Computed values

HfO₂(001) (monoclinic, hydroxylated, bridging OH at 7.6 nm⁻²), Cl atom (bonded to Hf; one of 2 alike) of intact adsorbed HfCl4, coverage 0.95 per nm²
functional: r²SCAN+rVV10
remark: partly dissociated, with a bond stretched by over 18%
Cl–Hf bond length: 2.36 Å
Δz above the uppermost heavy atom of the adsorbate-free surface: 3.4 Å

hydroxylated α-cristobalite SiO₂(101) (single silanols, 4.9 OH/nm²), Cl atom (in C2H3Cl2HfO2; bonded to Hf; one of 2 alike) of the adsorbed product of the step O-HfCl3* + AcOH → O-HfCl2(OAc)* + HCl (earlier: HfCl4 binds at O-H and loses Cl as HCl), coverage 0.61 per nm²
functional: r²SCAN+rVV10
remark: the product may have lower forms
Cl–Hf bond length: 2.33 Å
Δz above the uppermost heavy atom of the adsorbate-free surface: 2.8 Å

ZrO₂(1̄11) (monoclinic, hydroxylated, bridging OH at 4.5 nm⁻²), Cl atom (in Cl2Hf; bonded to Hf) of the adsorbed product of the step O-H* + O-HfCl3* → (O)2HfCl2* + HCl (earlier: HfCl4 binds at O-H and loses Cl as HCl), coverage 0.75 per nm²
functional: r²SCAN+rVV10
remark: the product may have lower forms
Cl–Hf bond length: 2.36 Å
Δz above the uppermost heavy atom of the adsorbate-free surface: 3.1 Å